DFT results

According to PBEsol on HSE06 geometries, the C-Zn pair (CAl–ZnAl) in corundum (Al2O3) (charge +2, spin 1, about C1 symmetry, nucleus: O with 4 Al at 1.88 to 2.05 Å, 4.48 Å from the atom with the most spin) (remark: the sign means little, as η is near 1) has a CQ(¹⁷O) of -1.46 MHz.
At the DFT (r2SCAN) level, F on O's site next to Fe on Ga's site in β-Ga2O3 [C2/m] (in its lowest form at each charge) (remark: the pair may not be bound; the supercell may bias an open shell's anisotropy; not checked against measurements) shows a gradient of formation energy against tensile biaxial strain, (001) plane, charge +2, p-type limit (EF at VBM) of 14 meV/% and a formation energy strain slope, uniaxial tension ∥ [100], q = +2, EF − E_VBM = 0 of 50 meV/%.
At the HSE06 on r2SCAN geometries level, an O atom (bonded to 2 In, 1 Ga and 1 Zn; 3.07 Å from the defect) at an O vacancy (charge 0; the missing O was bonded to 3 In; nearest metals In at 1.5 Å, In at 2.2 Å, In at 2.6 Å, In at 3.5 Å and Zn at 3.5 Å) in amorphous 5:1:6 indium-gallium-zinc oxide (remark: such values missed their lab check; a learned potential made the glass; includes a lasting rearrangement of the glass) shows a ¹⁷O NMR quadrupolar coupling parameter C_Q of 4.21 MHz.
At the r2SCAN with semicore states level, a Zn atom (bonded to 4 O at 1.91 to 1.97 Å) in amorphous InZnO_x (In/Zn = 1/3) (undefected host, quenched structure no. 7) (remark: such values missed their lab check; a learned potential made the glass) shows a zinc-67 quadrupolar coupling C_Q of -14.9 MHz.
At the LAK on r2SCAN geometries level, an In atom (neighbours O at 2.08, 2.12, 2.14 and 2.18 Å; H at 1.87 Å; nearest metal In at 3.10 Å; 1.87 Å from the defect) at an O vacancy holding two H (charge +2; as one H on metal and a hydroxyl; the missing O was bonded to 2 In and 2 Zn; nearest metals In at 2.1 Å, Zn at 2.1 Å, Zn at 2.4 Å, In at 2.8 Å and Zn at 3.0 Å) in amorphous InZnO_x (In/Zn = 1/2) (remark: such values missed their lab check, which had only other elements; a learned potential made the glass) shows a ¹¹⁵In quadrupolar coupling constant C_Q of 259 MHz and an electric field gradient asymmetry parameter of 0.23.
According to r2SCAN on HSE06 geometries, the B-Mg pair (BSi–MgSi) in β-Si3N4 [P63/m, hexagonal] (charge -2, spin 1/2, about Cs symmetry, nucleus: N with 1 B at 1.60 Å and 2 Si at 1.72 to 1.73 Å, 2.52 Å from the atom with the most spin, mean of 2 alike) has a quadrupolar coupling constant CQ for nitrogen-14 of -2.44 MHz and an integrated spin magnetization in the atom's Voronoi volume of 0.040 electrons.
According to ωB97M-V//ωB97X-D3(BJ), the gas-phase proton-transfer reaction AlF3 + HBr → AlBrF2 + HF has a quantum tunnelling correction factor at 100 °C from the Eckart model for the highest transition state of 1, a quantum tunnelling correction factor at 200 °C from the Eckart model for the highest transition state of 1, a quantum tunnelling correction factor at 300 °C from the Eckart model for the highest transition state of 1 and a quantum tunnelling correction factor at 400 °C from the Eckart model for the highest transition state of 1.
According to PW6B95-D3(BJ)//ωB97X-D3(BJ), the post-reaction complex of the ligand exchange GaF3 + BBr3 → GaBrF2 + BBr2F in the gas phase (calculated as a singlet) (remark: not checked against measurements) has a relative enthalpy at 298 K (vs. separated reactants) of -136.8 kJ mol⁻¹.
According to DFT (r2SCAN), the F-N pair (FO–NO) in alpha-SnO (charge 0, atom: N with 4 Sn at 2.16 to 2.20 Å, 1 F at 2.75 Å and 3 O at 2.78 Å, part of the defect) has a N Bader charge q (ground state) of -1.57 e.
At the optB88-vdW//rev-vdW-DF2 level, the reaction Cu(hfac)(vtms)(g) + Al(CH3)3(g) → Cu(s) + Al(hfac)(CH3)2(g) + vtms(g) + CH3(g) (hfac: hexafluoroacetylacetonate, vtms: vinyltrimethylsilane, SiC5H12) (remark: this method missed its lab check, putting depositions too far uphill) shows a ΔE_elec of reaction of -0.21 eV, a reaction free energy at 200 °C with each gas at 1 bar of -1.00 eV, a reaction free energy at 300 °C with each gas at 1 bar of -1.15 eV and a reaction free energy at 400 °C with each gas at 1 bar of -1.29 eV.
According to r2SCAN+rVV10, the reaction La-O + CH3OH → La-OCH3 + H-O of one molecule with one La-O bond in amorphous phase of La2Si2O7 (attack at La in 8-fold O coordination, breaking a typical 2.64 Å bond to O, which has 1 Si and 3 La nearest neighbors and bond angles of 94°, 98° and 113° with that bond) (remark: barely checked against measurements; a learned potential made the glass; other bonds change too; probably about 0.2 eV too low, to judge by coupled cluster on molecules; the search is unsure in glasses with a metal) has a transition-state energy relative to the gas-phase molecule and pristine glass of 1.83 eV and an Ea (from the molecule's lowest state next to the bond) of 1.14 eV.
According to r2SCAN+rVV10, the α-PbO2 form of TiO2 co-doped on the Ti sublattice with 1 Y and 1 Sb per 16 formula units (lowest-energy configuration found, zero stress, space group P1) (remark: not checked against measurements; the α-PbO2-type cell's phonons weren't tested) has an average Ti–ligand bond length of 1.939 angstrom, an ECN of Ti of 5.4, an average Sb–ligand bond length of 1.994 angstrom, an ECN of Sb of 6, an average Y–ligand bond length of 2.199 angstrom and an ECN of Y of 5.8.
According to r2SCAN on HSE06 geometries, a pair made of Mg on the Si site and vanadium on the Si site in 4H-SiC [P63mc, hexagonal] (4H polytype, charge 0, spin 1/2, on the hexagonal site of Si and the quasi-cubic site of Si, about C1 symmetry, nucleus: V with 4 C at 1.82 to 1.94 Å, part of the defect, 4.98 Å from the atom with the most spin) has an integrated spin magnetization in the atom's Voronoi volume of 0.001 electrons.
At the hybrid DFT (HSE06) level, a near-interfacial (V_O + NH) defect in a-SiO2/a-InGaZnO4 heterostructure model 2 (6.6 Å into the a-InGaZnO4 from interface 1) (remark: one site in one model; a nearby site is lower; a lower state of another sort isn't counted; a lower structure may be missing; the passivant doesn't stay bonded at the defect; its depth differs with its charge; not checked against measurements) shows an energy released on binding a free NH radical (positive if bound), charge +2 throughout of 2.65 eV and an Eb vs. free NH radical (EF = E_VBM of a-InGaZnO4, positive if bound) of 2.65 eV.
At the HSE06-D3(BJ) on r2SCAN+rVV10 geometries level, a bilayer of HfSSe (S-Hf-Se from the bottom) on ZrS2 midway between AbC AbC and AbC BcA stacking (sites lettered from the bottom, anions in capitals, strained to a common lattice) (remark: not checked against measurements; sensitive to the layer spacing, which this method didn't relax) shows a total energy relative to the AbC AbC-stacked bilayer of 34.79 meV per unit cell.
According to DFT (PBEsol), cubic HfC [Fm-3m, cubic] (under [111] uniaxial tensile stress) has a tensile stress (true) at 15% extension of 56.5 GPa.